Relaxed structures from a DFT study of the aqueous equilibrium [La(C2O4)(H2O)6]⁺ + C2O4²⁻ ⇌ [La(C2O4)2(H2O)4]⁻ + 2 H2O; ligand, in any protonation state: oxalate

They can include metastable forms and fragments. Learned potentials proposed many of the starting structures.

A dissolved species (4 C, 10 H, 1 La and 13 O atoms, charge -1, singlet), relaxed in B3LYP-D4 in a continuum of water:
28
pbc="F F F"
La -0.281 0.044 -0.425
O -2.13 -1.512 0.292
C -3.354 -1.165 0.298
O -4.314 -1.882 0.625
C -3.641 0.318 -0.157
O -2.618 0.99 -0.509
O -4.813 0.728 -0.144
O 1.157 -1.551 0.961
C 2.354 -1.265 1.282
O 3.351 -1.403 0.537
C 2.555 -0.629 2.677
O 1.995 0.503 2.843
O 3.236 -1.246 3.519
O -0.029 1.907 -2.281
O -1.007 -1.271 -2.601
O -0.73 0.651 2.153
O 1.463 1.81 0.503
O 1.957 -0.624 -1.784
H 2.264 1.9 -0.036
H 2.405 0.109 -2.234
H -0.594 -1.016 -3.44
H -1.277 -0.03 2.574
H -0.855 2.156 -2.727
H -1.96 -1.3 -2.781
H 1.761 1.425 1.368
H 0.345 2.743 -1.959
H 2.593 -0.947 -1.104
H 0.165 0.553 2.551

A dissolved species (4 C, 8 H, 1 La and 12 O atoms, charge -1, singlet), relaxed in B3LYP-D4 in a continuum of water:
25
pbc="F F F"
La -0.121 0.09 -0.103
O 1.259 -0.284 1.963
C 0.977 -1.161 2.842
O 1.629 -1.396 3.873
C -0.326 -2.003 2.561
O -0.664 -2.868 3.387
O -0.937 -1.717 1.483
O 0.879 -1.905 -1.292
C 1.92 -1.824 -2.019
O 2.446 -2.759 -2.646
C 2.571 -0.391 -2.109
O 3.602 -0.247 -2.788
O 1.969 0.524 -1.462
O 0.735 2.508 0.67
O -2.275 -0.985 -1.22
O -2.083 1.346 1.238
O -1.052 1.781 -1.964
H -2.875 -0.366 -1.664
H 1.139 2.457 1.551
H -2.306 2.25 0.963
H -1.777 2.364 -1.688
H 1.445 2.831 0.092
H -2.932 0.881 1.295
H -2.839 -1.499 -0.62
H -0.385 2.374 -2.343

A dissolved species (4 C, 12 H, 1 La and 14 O atoms, charge -1, singlet), relaxed in B3LYP-D4 in a continuum of water:
31
pbc="F F F"
La -0.416 -0.161 -0.146
O -1.698 0.481 1.979
C -2.06 1.675 2.219
O -2.692 2.06 3.219
C -1.654 2.736 1.128
O -1.019 2.276 0.127
O -1.97 3.925 1.307
O 3.29 1.91 1.033
C 3.595 1.861 -0.196
O 4.442 2.572 -0.782
C 2.832 0.801 -1.016
O 1.6 1.02 -1.219
O 3.454 -0.227 -1.379
O -0.749 -2.203 1.547
O -3.071 -0.195 -0.563
O 1.508 -2.059 -0.786
O -1.145 -2.326 -1.628
O 1.382 0.177 1.753
O -0.944 0.546 -2.688
H 1.83 -2.563 -0.024
H 2.115 0.819 1.524
H -1.124 -0.242 -3.225
H -1.322 -1.842 2.244
H -3.43 -0.963 -1.033
H -1.72 -2.966 -1.18
H -0.115 0.908 -3.043
H -3.537 -0.176 0.288
H -0.259 -2.731 -1.623
H -1.228 -2.968 1.194
H 1.826 -0.629 2.058
H 2.279 -1.514 -1.087

A dissolved species (4 C, 6 H, 1 La and 11 O atoms, charge -1, singlet), relaxed in B3LYP-D4 in a continuum of water:
22
pbc="F F F"
La 0.195 -0.093 0.286
O -0.606 -2.478 0.2
C -0.099 -3.346 -0.582
O -0.449 -4.533 -0.678
C 1.079 -2.828 -1.493
O 1.616 -3.622 -2.281
O 1.39 -1.603 -1.337
O -1.398 0.449 -1.569
C -1.963 1.584 -1.695
O -2.732 1.918 -2.609
C -1.629 2.631 -0.564
O -0.833 2.219 0.339
O -2.147 3.758 -0.624
O 1.768 0.561 2.31
O -1.614 -0.338 2.184
O 2.013 1.356 -0.971
H 1.345 0.654 3.179
H 2.316 1.355 2.208
H -1.719 0.38 2.828
H -1.649 -1.158 2.702
H 2.841 0.919 -1.225
H 2.275 2.216 -0.608

A dissolved species (4 C, 10 H, 1 La and 13 O atoms, charge -1, singlet), relaxed in B3LYP-D4 in a continuum of water:
28
pbc="F F F"
La -0.281 -0.1 -0.423
O -2.118 -1.708 0.173
C -3.347 -1.377 0.171
O -4.304 -2.125 0.429
C -3.643 0.127 -0.197
O -2.623 0.831 -0.489
O -4.82 0.522 -0.182
O 1.231 -1.508 1.094
C 2.417 -1.167 1.398
O 3.416 -1.3 0.656
C 2.596 -0.466 2.767
O 1.928 0.607 2.915
O 3.365 -0.979 3.603
O -0.032 1.787 -2.257
O -0.991 -1.246 -2.698
O -0.784 0.437 2.163
O 1.355 1.773 0.502
O 1.99 -0.747 -1.713
H 2.167 1.914 -0.007
H 2.407 -0.029 -2.213
H -0.633 -0.849 -3.509
H -1.202 1.292 2.346
H -0.851 2.022 -2.722
H -1.949 -1.297 -2.841
H 1.646 1.452 1.394
H 0.31 2.626 -1.909
H 2.635 -0.989 -1.007
H 0.118 0.497 2.555

A dissolved species (4 C, 8 H, 1 La and 12 O atoms, charge -1, singlet), relaxed in B3LYP-D4 in a continuum of water:
25
pbc="F F F"
La -0.108 0.071 -0.156
O 1.185 -0.323 1.968
C 0.858 -1.201 2.83
O 1.451 -1.432 3.896
C -0.423 -2.048 2.476
O -0.819 -2.899 3.291
O -0.959 -1.781 1.355
O 0.7 -1.862 -1.561
C 1.741 -1.798 -2.291
O 2.179 -2.705 -3.018
C 2.517 -0.427 -2.241
O 3.547 -0.3 -2.923
O 2.006 0.461 -1.485
O 0.84 2.435 0.708
O -2.377 -0.841 -1.237
O -2.064 1.36 1.175
O -1.022 1.91 -1.881
H -3.03 -0.159 -1.459
H 1.381 2.258 1.495
H -1.735 2.108 1.699
H -0.328 2.391 -2.359
H 1.453 2.845 0.076
H -2.559 0.812 1.805
H -2.856 -1.476 -0.681
H -1.576 2.601 -1.483

A dissolved species (4 C, 12 H, 1 La and 14 O atoms, charge -1, singlet), relaxed in B3LYP-D4 in a continuum of water:
31
pbc="F F F"
La 0.141 0.1 0.047
O -3.865 0.071 0.624
C -3.765 -0.618 1.691
O -4.7 -1.165 2.307
C -2.327 -0.758 2.248
O -1.474 -1.273 1.46
O -2.074 -0.312 3.39
O 2.645 -0.138 -0.21
C 3.274 -0.507 -1.251
O 3.299 0.118 -2.338
C 3.997 -1.869 -1.174
O 5.243 -1.885 -1.271
O 3.237 -2.873 -1.03
O 0.487 0.618 2.638
O -1.994 -0.581 -1.377
O 0.637 -2.347 -0.703
O 1.119 2.57 0.216
O 0.633 0.788 -2.473
O -1.801 1.859 0.404
H 0.613 1.551 2.869
H -0.341 0.336 3.094
H -2.175 -0.031 -2.155
H -2.742 -0.418 -0.756
H 1.598 -2.578 -0.862
H 0.136 -2.721 -1.443
H 1.974 2.659 -0.234
H 0.553 3.253 -0.177
H 0.42 1.709 -2.686
H 1.616 0.713 -2.557
H -1.74 2.409 1.2
H -2.626 1.32 0.509

A dissolved species (4 C, 6 H, 1 La and 11 O atoms, charge -1, singlet), relaxed in B3LYP-D4 in a continuum of water:
22
pbc="F F F"
La -0.113 -0.107 0.115
O -0.702 -1.219 2.312
C -1.882 -1.612 2.584
O -2.237 -2.185 3.627
C -2.964 -1.332 1.472
O -4.138 -1.676 1.684
O -2.532 -0.761 0.418
O 1.605 1.125 -1.337
C 1.742 2.386 -1.274
O 2.53 3.074 -1.947
C 0.809 3.116 -0.234
O 0.031 2.353 0.43
O 0.882 4.349 -0.124
O 2.17 -0.455 1.386
O 0.878 -1.971 -1.458
O -1.343 0.456 -2.144
H 2.263 -1.172 2.032
H 3 -0.447 0.883
H 1.258 -2.743 -1.009
H 1.58 -1.651 -2.048
H -0.775 0.595 -2.919
H -2.059 -0.123 -2.449

A dissolved species with 12 outer waters (4 C, 32 H, 1 La and 24 O atoms, charge -1, singlet), relaxed in B3LYP-D4 in a continuum of water:
61
pbc="F F F"
La -0.076 0.582 0.672
O 1.284 0.11 2.789
C 1.065 -0.894 3.547
O 1.727 -1.215 4.543
C -0.168 -1.769 3.134
O -0.3 -2.898 3.641
O -0.945 -1.239 2.281
O 1.015 -1.648 0.044
C 1.878 -1.762 -0.87
O 2.382 -2.828 -1.278
C 2.335 -0.417 -1.532
O 3.116 -0.446 -2.507
O 1.854 0.633 -1.014
O 1.041 2.936 1.304
O -1.884 -0.663 -0.761
O -2.151 1.712 1.801
O -0.925 2.405 -1.132
H -2.49 -0.04 -1.225
H 1.622 2.867 2.101
H -2.163 2.656 1.548
H -1.078 3.225 -0.615
H 1.638 3.161 0.545
H -3.041 1.334 1.587
H -2.458 -1.201 -0.164
H -0.349 2.645 -1.901
O -3.24 -4.7 0.725
H -3.187 -4.88 -0.226
H -2.314 -4.832 1.065
O -3.28 -1.995 1.191
H -2.446 -1.868 1.709
H -3.349 -2.965 1.013
O -0.766 -4.959 1.793
H -0.629 -4.224 2.431
H -0.011 -4.914 1.161
O 2.912 1.822 -4.043
H 3.628 2.426 -3.795
H 3.044 1.028 -3.468
O 1.376 -5.027 0.022
H 1.718 -4.228 -0.455
H 1.229 -5.69 -0.669
O 2.606 3.24 -0.914
H 2.096 3.702 -1.597
H 2.435 2.284 -1.098
O -1.304 4.237 0.898
H -1.358 5.198 1.006
H -0.4 3.968 1.192
O 2.629 2.337 3.452
H 2.331 2.658 4.316
H 2.214 1.442 3.347
O -3.264 1.358 -2.055
H -4.01 1.714 -1.55
H -2.476 1.871 -1.748
O 0.5 2.965 -3.377
H 1.379 2.567 -3.601
H 0.563 3.894 -3.644
O -4.529 0.449 1.284
H -4.202 -0.48 1.225
H -4.851 0.655 0.393
O 3.998 -2.498 -4.14
H 3.66 -1.818 -3.512
H 4.375 -1.986 -4.871

A dissolved species with 12 outer waters (4 C, 32 H, 1 La and 24 O atoms, charge -1, singlet), relaxed in B3LYP-D4 in a continuum of water:
61
pbc="F F F"
La -0.205 -0.013 -0.413
O 1.24 -0.457 1.671
C 1.003 -1.398 2.491
O 1.697 -1.689 3.481
C -0.297 -2.226 2.202
O -0.577 -3.19 2.934
O -0.977 -1.816 1.211
O 1.159 -2.086 -1.105
C 2.286 -1.992 -1.672
O 3.046 -2.94 -1.954
C 2.734 -0.533 -2.036
O 3.878 -0.337 -2.483
O 1.861 0.367 -1.827
O 0.552 2.459 0.265
O -1.955 -1.446 -1.733
O -2.312 1.021 0.818
O -1.236 1.702 -2.25
H -2.544 -0.931 -2.336
H 0.832 2.448 1.215
H -2.454 1.934 0.491
H -1.572 2.457 -1.718
H 1.282 2.891 -0.245
H -3.18 0.539 0.753
H -2.533 -2.029 -1.206
H -0.456 2.057 -2.751
O 1.11 2.463 -3.411
H 1.438 3.191 -2.847
H 1.505 1.675 -2.97
O 2.446 3.722 -1.25
H 2.752 4.584 -0.932
H 3.263 3.222 -1.51
O -1.439 1.346 3.422
H -2.029 1.989 3.842
H -1.801 1.224 2.511
O 4.62 2.282 -2.062
H 4.964 2.641 -2.894
H 4.348 1.354 -2.277
O 5.381 -3.118 -3.376
H 5.731 -2.233 -3.556
H 4.549 -2.954 -2.87
O -3.31 -2.793 0.419
H -2.441 -2.456 0.767
H -3.437 -3.605 0.952
O -3.229 0.278 -3.432
H -2.558 0.919 -3.088
H -4.084 0.618 -3.127
O -4.604 -0.423 0.716
H -4.245 -1.342 0.614
H -5.121 -0.263 -0.087
O 1.184 2.046 2.883
H 0.252 1.892 3.172
H 1.456 1.156 2.573
O -2.762 -4.802 2.331
H -3.298 -4.851 3.136
H -1.999 -4.219 2.568
O 1.385 -3.506 5.53
H 2.144 -3.272 6.085
H 1.437 -2.886 4.765
O -1.881 3.515 -0.264
H -0.948 3.351 0.021
H -2.052 4.462 -0.157

A dissolved species with 12 outer waters (4 C, 34 H, 1 La and 25 O atoms, charge -1, singlet), relaxed in B3LYP-D4 in a continuum of water:
64
pbc="F F F"
La -0.237 -0.221 -0.754
O -2.229 -1.692 -0.186
C -3.425 -1.315 -0.36
O -4.447 -1.946 -0.019
C -3.602 0.08 -1.049
O -2.562 0.807 -1.08
O -4.716 0.387 -1.516
O 1.082 -1.898 0.674
C 2.268 -1.672 1.053
O 3.294 -1.859 0.352
C 2.425 -1.071 2.467
O 1.931 0.08 2.649
O 3.005 -1.769 3.333
O 0.226 1.864 -2.325
O -1.098 -0.945 -3.124
O -0.783 0.296 1.826
O 1.612 1.395 0.278
O 1.994 -1.042 -2.05
H 1.193 2.286 0.303
H 2.425 -0.245 -2.457
H -0.433 -1.456 -3.642
H -1.352 -0.342 2.34
H -0.478 1.914 -3.016
H -1.318 -0.141 -3.645
H 1.749 1.085 1.206
H 0.148 2.66 -1.753
H 2.604 -1.38 -1.359
H 0.106 0.245 2.238
O -2.259 -1.346 3.347
H -1.662 -1.755 4.017
H -2.752 -2.096 2.939
O -2.02 2.616 0.984
H -1.567 1.876 1.452
H -2.394 2.158 0.203
O -4.288 2.171 -3.561
H -4.353 3.079 -3.228
H -4.492 1.596 -2.78
O 2.866 1.297 -3.107
H 1.967 1.639 -2.903
H 3.418 1.568 -2.334
O 4.146 1.897 -0.72
H 4.693 1.165 -0.352
H 3.262 1.753 -0.31
O 0.962 -2.484 -4.122
H 1.481 -2.05 -3.402
H 1.401 -2.223 -4.945
O -1.72 1.537 -4.213
H -2.655 1.8 -4
H -1.577 1.782 -5.139
O 5.499 -0.266 0.418
H 5.759 -0.073 1.331
H 4.725 -0.877 0.496
O -3.71 -3.421 2.17
H -4.509 -3.616 2.681
H -4.032 -2.972 1.348
O 1.863 -1.4 5.776
H 2.347 -1.471 4.913
H 1.797 -0.448 5.946
O 0.153 3.655 -0.222
H 0.303 4.6 -0.073
H -0.685 3.414 0.258
O -0.59 -2.509 5.227
H 0.276 -2.08 5.444
H -1.035 -2.622 6.08

A dissolved species with 12 outer waters (4 C, 34 H, 1 La and 25 O atoms, charge -1, singlet), relaxed in B3LYP-D4 in a continuum of water:
64
pbc="F F F"
La -0.223 0.1 -0.849
O -1.748 -1.711 0.179
C -2.971 -1.51 0.45
O -3.721 -2.265 1.094
C -3.574 -0.165 -0.09
O -2.775 0.554 -0.777
O -4.755 0.117 0.161
O 1.561 -1.333 0.218
C 2.76 -0.968 0.399
O 3.672 -1.038 -0.46
C 3.048 -0.322 1.764
O 3.106 0.941 1.762
O 3.143 -1.066 2.771
O -0.514 2.047 -2.581
O -1.027 -1.301 -2.916
O -0.729 0.728 1.642
O 1.441 2.042 -0.115
O 1.945 -0.015 -2.52
H 1.994 2.341 -0.872
H 2.332 0.889 -2.596
H -0.382 -1.316 -3.662
H -0.334 0.147 2.339
H -1.282 2.598 -2.284
H -1.833 -0.855 -3.266
H 2.088 1.689 0.546
H 0.246 2.648 -2.623
H 2.614 -0.517 -2.006
H -0.475 1.65 1.877
O 5.214 1.194 -0.993
H 4.742 0.364 -0.744
H 5.948 0.907 -1.557
O 1.029 -1.252 -4.759
H 1.494 -0.755 -4.042
H 0.898 -0.607 -5.471
O 2.317 -3.746 2.491
H 2.653 -2.828 2.585
H 1.362 -3.626 2.305
O -2.899 -4.345 2.663
H -3.227 -3.64 2.049
H -3.072 -5.181 2.204
O 2.096 2.413 3.819
H 2.554 1.848 3.147
H 2.772 3.031 4.132
O 3.143 2.431 -2.238
H 3.372 3.159 -2.834
H 3.992 2.086 -1.857
O -2.732 3.184 -1.493
H -3.449 3.415 -2.102
H -2.947 2.277 -1.17
O -6.701 -1.063 1.733
H -7.405 -0.401 1.661
H -5.966 -0.703 1.184
O -3.3 0.177 -3.525
H -3.05 0.958 -4.043
H -3.234 0.467 -2.592
O -0.429 -3.218 2.083
H -0.822 -2.722 1.326
H -1.186 -3.751 2.415
O 0.171 3.337 2.037
H 0.629 3.157 1.19
H 0.851 3.122 2.719
O 0.293 -0.984 3.534
H 0.015 -1.826 3.099
H 1.265 -0.988 3.458
